Calculated properties

PBEsol on HSE06 geometries predicts that Ca on Al's site next to Zn on Al's site in wurtzite AlN (P63mc) (charge -1, spin 1/2, about Cs symmetry, nucleus: Al with 4 N at 1.86 to 1.89 Å, 1.86 Å from the atom with the most spin, mean of 2 alike) (remark: the isotropic part lacks core polarization) has an isotropic ²⁷Al HFCC of -19.8 MHz and a ²⁷Al anisotropic hyperfine constant b (A∥ = a + 2b) of 0.61 MHz.
r2SCAN predicts that an O atom (bonded to 2 In and 1 Ga; 3.78 Å from the defect) at interstitial H (charge -1; as H on metal; nearest metals Ga at 1.5 Å, Ga at 2.2 Å, Ga at 2.6 Å, Ga at 3.2 Å and Ga at 3.3 Å) in amorphous InGaO_x (In/Ga = 1/5) (remark: such values missed their lab check; a learned potential made the glass; usually not the lowest form at this charge) has a ¹⁷O C_Q of 5.74 MHz and an electric-field-gradient (EFG) asymmetry η of 0.44.
HISS + one-dimensional multiphonon theory with HSE06 coupling predicts that an O self-interstitial (O_i) in monoclinic zirconium dioxide (net spin 1 μB at charge -1 and 0 μB at charge -2) (remark: one charge is never the lowest (negative U); the host also self-traps holes; from an extrapolated curve; such values missed their lab check badly, and real capture can be far faster) has a σp (direct multiphonon, 300 K, q = -2) of 1.4e-15 cm².
rev-vdW-DF2 gives the reaction Co(Me-amd)2* + H* → Co(Me-amd)* + HMe-amd* on Co/Si-terminated CoSi2(110) (HMe-amd: N,N'-dimethylacetamidine, Me-amd: N,N'-dimethylacetamidinate) (remark: this method missed its lab check; the saddle is only one stage's, and another may be higher; DFT didn't follow the whole path) an Ea relative to separately adsorbed reactants of 1.08 eV.
harmonic transition-state theory on r2SCAN+rVV10//rev-vdW-DF2 predicts that IrCl(CO)3_ads → IrCl(CO)2_ads + CO_ads on the Al/Ir-terminated (110) face of IrAl (areal density of preadsorbed Ir = 15.6 nm⁻²) (1.02 nm² cell) (remark: the same calculation in rev-vdW-DF2 missed its lab check on clean surfaces' barriers; it may split as it lands; the barrier may be far too high, as the path may not begin at the reactant's lowest pose; may be too fast, as any rise to the separated fragments isn't counted) has a log10 k_fwd (s⁻¹) at 200 °C of 4.9, a log10 k_fwd (s⁻¹) at 300 °C of 6.3 and a log10 k_fwd (s⁻¹) at 400 °C of 7.3.
r2SCAN ΔSCF on r2SCAN+rVV10 geometries predicts that a surface Mo atom (bonded to 2 H and 10 Mo; level with the adsorbate-free surface's top heavy atom) beside reacted SiH3 (split into SiH (on Mo) and 2 × H (on Mo)) on bare Mo(110) (coverage 0.89 per nm²) (remark: its lab check passed, but had no case like this; other products may be lower) has a Mo 3d5/2 binding energy (referenced to the Fermi level, calibrated to one measured line) of 227.83 eV, a Mo 3d5/2 relative binding energy (substrate line set to zero) of -0.06 eV, an initial-state contribution to the substrate-referenced molybdenum 3d5/2 binding-energy shift of 0.04 eV and a Mo 3d5/2 core-level shift from the substrate line (final-state part only) of -0.10 eV.
LAK on r2SCAN geometries predicts that an O atom (bonded to 2 In and 1 Ga at 1.88 to 2.24 Å) in amorphous In-Ga-Zn-O (In:Ga:Zn = 1:1:4) (defect-free, quenched sample 5) (remark: such values missed their lab check; a learned potential made the glass; the sign means little, as η is near 1) has a ¹⁷O C_Q of -3.65 MHz.
RPBE ΔSCF on r2SCAN+rVV10 geometries gives a C atom (bonded to 3 H and N; one of 3 alike) of intact adsorbed AlH3(NMe3) on Ru(0001), with a full layer of H in fcc hollows (coverage 0.99 per nm²) (remark: not checked against measurements; the hole is probably overscreened in this small cell; a charge-transfer final state, so the main line may lie higher) a core-level C 1s binding-energy shift (relative to C bonded to 3 H and N in gaseous AlH3(NMe3), after adding the adsorbate-free surface's work function) of -0.23 eV.
harmonic transition-state theory on RPBE//rev-vdW-DF2 predicts that the reaction Zr(N(CH3)2)3(Cp)* → Zr(CH3NCH2)(N(CH3)2)2(Cp)* + H* on Si-terminated ZrSi2(021) (axes c < a < b) (remark: no saddle was found on the path; the reactant is unbound in this method, so this means little) has a log10 k_fwd (s⁻¹) at 200 °C of 2.3, a log10 k_fwd (s⁻¹) at 300 °C of 4.4 and a log10 k_fwd (s⁻¹) at 400 °C of 5.8.
HSE06 on r2SCAN geometries predicts that an O atom (bonded to 3 In; 2.74 Å from the defect) at interstitial H (charge +1; as a hydroxyl; nearest metals In at 2.6 Å, In at 2.6 Å, In at 2.6 Å, In at 2.7 Å and Zn at 2.8 Å) in amorphous In-Zn oxide (In:Zn = 2:1) (remark: such values missed their lab check; a learned potential made the glass; includes a lasting rearrangement of the glass) has a ¹⁷O C_Q of 5.20 MHz.
HSE06 on r2SCAN geometries predicts that an O atom (bonded to 3 In and 1 Ga; 2.70 Å from the defect) at an O vacancy holding one H (charge -1; as H on metal; the missing O was bonded to 2 In and 1 Ga; nearest metals In at 1.8 Å, In at 1.8 Å, Ga at 2.1 Å, In at 3.1 Å and Ga at 3.2 Å) in amorphous In-Ga-Zn oxide (In:Ga:Zn = 4:2:3) (remark: such values missed their lab check; a learned potential made the glass; it may ionize in a larger cell; metals trap two of the electrons, and in HSE06 such forms are almost never as stable as charge +1) has a ¹⁷O C_Q of -2.48 MHz.
r2SCAN on HSE06 geometries predicts that the P–Ti complex (P_C–Ti_Si) in 4H-silicon carbide (P6_3mc) (4H polytype, charge 0, spin 1/2, on the quasi-cubic site of C and the quasi-cubic site of Si, about Cs symmetry, nucleus: Ti with 4 C at 1.97 to 2.40 Å, 1 P at 2.36 Å and 1 Si at 2.63 Å, part of the defect and with the most spin) (remark: not checked against measurements; not fully relaxed) has an e²qQ/h of ⁴⁷Ti of -17.8 MHz.
HISS predicts that oxygen vacancy with incorporated nitrogen near the interface of amorphous SiO2 on amorphous InGaZnO4, model 2 (2.3 Å into the amorphous InGaZnO4 from interface 1) (remark: one site in one model; the defect moves or rebonds away from this site; an unsure charge correction; a lower structure may be missing; not checked against measurements) has a ΔE of the passivation reaction with N2 molecules as reference, EF = midgap of a-InGaZnO4 (ΔE < 0 exothermic) of 1.71 eV and a reaction energy of passivation by NH3 with release of 3/2 H2, Fermi level at midgap of amorphous InGaZnO4 (negative = exothermic) of 2.94 eV.
rev-vdW-DF2 predicts that Ge_Si in Ti5Si3(0001) (Si/Ti-terminated, site depth 5.1 Å) (remark: this method missed its lab check on pure metals; run without spin, though it may be magnetic) has a substitutional energy of Ge at the Si site (μ_Ge and μ_Si from the pure solids) of 0.15 eV.
DD-r2SCAN gives a Cu atom occupying an Al lattice site (Cu_Al) in rhombohedral LAO (net spin 1 μB at charge -1 and 0 μB at charge -2) (remark: such barriers missed their lab check, and real ones can be far lower) an Eb,n (classical, CC diagram, q = -1 before capture) of 0.00 eV and a Marcus-theory energy barrier to electron capture, initial charge -1 of 0.00 eV.
HSE06 gives a W atom occupying a Hf lattice site (W_Hf) in polar orthorhombic hafnia (Pca2_1) (net spin 3 μB at charge -1 and 2 μB at charge -2) (remark: one charge is never the lowest (negative U); from an extrapolated curve; such values missed their lab check) a reorganization energy in charge state -2, from the optimized geometry of charge state -1 of 1.25 eV and a Huang–Rhys factor in charge state -2, starting from the geometry of charge state -1 of 47.
r2SCAN+rVV10//rev-vdW-DF2 gives the reaction ZrCpCl3* → ZrCpCl2* + Cl* on Al-terminated D023-ZrAl3(110) (remark: this method puts whole depositions too far uphill) an energy of reaction with all species adsorbed separately of -0.52 eV.
a mean-field microkinetic model on r2SCAN+rVV10//rev-vdW-DF2 (worse than guessing on published processes) predicts that thermal ALD of RuAl on Al/Ru-terminated RuAl(110) from Ru(acac)3, then Al(CH3CH(CH2)CH3)3 (doses: 10 Pa for 2 s then 100 Pa for 10 s, with 5 s purges, acac: acetylacetonate) (remark: this model missed its lab check; the precursor already loosens a ligand as it lands; the model has no sink for the precursor's carbon, so any that stays limits growth; the slab's lower magnetic state isn't used; the cycles deposit an excess of the co-reactant's metal, with solid Al2O3 favoured; the co-reactant alone keeps depositing its own metal; not yet steady) has a net GPC (Al, 200 °C) of 5.2 atoms/nm² and a net GPC (Ru, 200 °C) of 0.00 atoms/nm².
r2SCAN+rVV10 predicts that wurtzite AlN with Mg on 8.33% of the cation sites and Hf on 8.33% of the cation sites ((0001) film at -2% biaxial strain, one quasi-random Al40Mg4Hf4N48 cell, uniform polarization reversal through the layered hexagonal structure) has a transition-state cell volume normalized per cation site of 19.22 Å3, a c/a ratio at the saddle point of 1.479 and a computed E_gap (at the transition state) of 2.39 eV.
r2SCAN predicts that an extra cobalt atom in amorphous SiOₓ where x = 1.75 (charge 0, mean over cells' lowest sites) (remark: this method missed its lab check; the glass is a bond-switching model) has a shortest Co–X distance (X = any atom) of 2.05 Å.
RPBE//rev-vdW-DF2 predicts that the ethylcyclopentadienyl-splitting step Al(CH3CH(CH2)CH3)2(EtCp)* → Al(CH3CH(CH2)CH3)2* + (EtCp)* on the Al-terminated Ni2Al3(10-11) surface (remark: an adsorbate's ring lies on the surface, and has nearly left its metal; the top lies below the separated reactants or products) has an Ea from the adsorbed reactant of -0.06 eV.
LAK on r2SCAN geometries gives an In atom (neighbours O at 2.11, 2.14, 2.19, 2.21, 2.33 and 2.45 Å; nearest metal Ga at 3.04 Å; 4.19 Å from the defect) at an O vacancy holding one H (charge 0; as H on metal; the missing O was bonded to 2 Ga and 1 Zn; nearest metals Ga at 1.8 Å, Ga at 1.9 Å, Zn at 2.1 Å, Zn at 3.5 Å and In at 3.7 Å) in amorphous In-Ga-Zn-O (In:Ga:Zn = 1:4:1) (remark: a learned potential made the glass; it may ionize in a larger cell; this form is never the stable one in HSE06) a s-orbital spin population in the atom's PAW sphere of 0.002 electrons, a p-electron spin moment of the atom within its PAW sphere of 0.000 electrons and a l = 2 spin population in the atom's PAW augmentation sphere of 0.000 electrons.
r2SCAN+rVV10 gives a free-standing (001) film of 6 cation layers cut from antipolar orthorhombic (Pbca) HfO2 (indexed on a 10.0 × 5.2 × 5.0 Å cell, bare, doped with 1 Ti for Hf per 52 Å² cell, dopants in the outermost cation layer) (remark: not checked against measurements) a ⟨ECoN⟩ of Ti of 4.3, an average bond length d_avg at the Ti site of 1.882 Å, a ⟨q_Bader⟩ of Ti of 2.26 e and a change in bond vectors far from the dopant atoms (mean) of 0.01 Å.
r2SCAN+rVV10 predicts that the reaction O-H* + InMe3 → O-InMe2* + CH4 (first ligand exchange) on β-Si3N4(0001) with 6.0 OH and 6.0 NH per nm² (1.50 nm² cell) (remark: one edge is a state of the slab's back) has a lowest unoccupied energy level of the product slab with respect to vacuum, without any gaseous by-product of -1.74 eV.
binary-encounter-Bethe (BEB) theory on G0W0 levels//ωB97X-D3(BJ) predicts that gaseous Hf(vinyl)(NMe2)3 (name: tris(dimethylamido)(vinyl)hafnium) (remark: not checked against measurements) has a total ionization cross section at an incident electron energy of 10 eV of 1.13 Å², a total ionization cross section at an incident electron energy of 12 eV of 3.06 Å², a total ionization cross section at an incident electron energy of 15 eV of 6.83 Å², a total ionization cross section at an incident electron energy of 20 eV of 15.0 Å², a total ionization cross section at an incident electron energy of 30 eV of 26.5 Å² and a total ionization cross section at an incident electron energy of 50 eV of 35.5 Å².
HSE06 on r2SCAN geometries predicts that Be_Ga at a perfect a-type screw dislocation in the basal plane in hexagonal gallium nitride (P6_3mc) (Burgers vector 1/3⟨11-20⟩, line along ⟨11-20⟩, core structure: shuffle set, in the middle of a six-membered ring, one defect per 12.7 Å of line) (remark: the same calculation in r2SCAN missed its lab check in Si) has a defect–dislocation binding energy for q = -1, positive for attraction of 0.78 eV.
PBEsol on r2SCAN geometries predicts that Rh in an interstitial position (Rh_i) in cubic tungsten mononitride (Pm-3m) (remark: not checked against measurements) has an E_sol(Rh) vs. bulk Rh of 2.38 eV.
rev-vdW-DF2//r2SCAN+rVV10 predicts that the reaction O-H* + O-TiCl3* → (O)2TiCl2* + HCl (later ligand exchange; following O-H* + TiCl4 → O-TiCl3* + HCl; the grafted Ti is bonded to two O and one OH of the surface) on amorphous Ta2O5 with an areal OH density of 4.7 groups/nm² (1.27 nm² cell) (remark: r2SCAN+rVV10 missed its lab check on barriers; may be largely strain; one patch of a glass that a learned potential made) has an activation energy Ea of 0.71 eV and an Ea,rev (from adsorbed products) of 0.41 eV.
rev-vdW-DF2 gives atomic Si adsorbed on Si-terminated PtSi(011) (axes b < a < c) precovered with 15.8 Si per nm² (1.58 nm² cell) (remark: this method missed its lab check on clean surfaces; the search may have missed a lower arrangement of the layer) a ΔEf [SiH4(g)/H2(g) reference] of 0.16 eV and an adsorption energy difference from the bare surface (positive if weaker) of 0.12 eV.
r2SCAN gives Be diffusion by exchange with a vacancy in orthorhombic molybdenum mononitride (Pnma) (on Mo's site, paired with a vacancy of Mo, axes b < c < a) (remark: not checked against measurements; the perfect host can distort, which makes this less sure; a structure wasn't relaxed in its final electronic state; activation energies built on it missed their lab check) a migration barrier Em (∥ [010]) of 3.07 eV, an upper bound on the migration barrier for three-dimensional diffusion of 3.45 eV and a highest transition-state energy among the impurity hops, referenced to the ground-state impurity–vacancy complex of 3.07 eV.
rev-vdW-DF2 gives the reaction Ir(CH2CHCH2)3* + O* → Ir(CH2CHCH2)2(CH2CCH2)* + OH* on Ir(211) precovered with 7.7 O per nm² (1.82 nm² cell) (remark: this method missed its lab check on clean surfaces' barriers; the surface itself rearranges; the layer rearranges into a higher form than its reference, and a lower one may exist; it binds differently on the clean surface; the clean surface's cell may differ in width) an ETS(covered) − ETS(clean), both relative to the gas phase of 2.99 eV.
transition-state theory on r2SCAN+rVV10 gives an individual Ge adatom on the (2×1) reconstruction of Si(100) with all dimer atoms singly H-terminated (remark: this method missed its lab check on barriers; the prefactor is assumed, and may be tenfold off) a Γ_hop per path in the second easiest direction at 25 °C of 6.8e-10 s⁻¹, a Γ_hop per path in the second easiest direction at 100 °C of 2.2e-05 s⁻¹, a Γ_hop per path in the second easiest direction at 250 °C of 3.3 s⁻¹ and a Γ_hop per path in the second easiest direction at 400 °C of 2600 s⁻¹.